Calculated properties

[SevenNet-l3i5 (machine-learned potential)] Pt2RuIrO8 [Immm] (remark: doubtful: the cell and its end members may not have kept one structure): formation energy referenced to the Cmmm phases of RuPtO4 and IrPtO4 = -1.984 meV atom⁻¹